Calculated properties

Q: What does r²SCAN give for Ta₄Nb₃W₂ (C2/m)?
A: The absorption cross section per unit volume of a small sphere in water from 400 to 700 nm is 13 μm²/μm³ and the absorption cross section per unit volume of a small sphere in water from 700 to 1350 nm is 5.4 μm²/μm³.

Q: What does r2SCAN+rVV10 give for LaBi3 (Cmcm)?
A: The absorption cross section per unit volume of a small sphere in water from 400 to 700 nm is 18 μm²/μm³ and the absorption cross section per unit volume of a small sphere in water from 700 to 1350 nm is 3.4 μm²/μm³.

Q: What does r²SCAN give for Ba₂Pd₆InP (R3̄m)?
A: The absorption cross section per unit volume of a small sphere in water from 400 to 700 nm is 19 μm²/μm³ and the absorption cross section per unit volume of a small sphere in water from 700 to 1350 nm is 6.0 μm²/μm³.

Task: estimate the r²SCAN result for LaZnSi₂ (I4₁/amd).
Answer: absorption cross section per unit volume of a small sphere in water from 400 to 700 nm 14 μm²/μm³ and absorption cross section per unit volume of a small sphere in water from 700 to 1350 nm 4.0 μm²/μm³

Q: What does r2SCAN+rVV10 give for CaLa₂O₂ (I4/mmm)?
A: The absorption cross section per unit volume of a small sphere in water from 400 to 700 nm is 31 μm²/μm³ and the absorption cross section per unit volume of a small sphere in water from 700 to 1350 nm is 24 μm²/μm³.

Task: estimate the r²SCAN result for BaPdIn3 (I4mm).
Answer: absorption cross section per unit volume of a small sphere in water from 400 to 700 nm 25 μm²/μm³ and absorption cross section per unit volume of a small sphere in water from 700 to 1350 nm 4.3 μm²/μm³

Task: estimate the r²SCAN result for TaRh₂Ir (P4/mmm).
Answer: absorption cross section per unit volume of a small sphere in water from 400 to 700 nm 6.1 μm²/μm³ and absorption cross section per unit volume of a small sphere in water from 700 to 1350 nm 3.6 μm²/μm³

Task: estimate the r²SCAN result for Zr₃Ag (Imm2).
Answer: absorption cross section per unit volume of a small sphere in water from 400 to 700 nm 14 μm²/μm³ and absorption cross section per unit volume of a small sphere in water from 700 to 1350 nm 4.2 μm²/μm³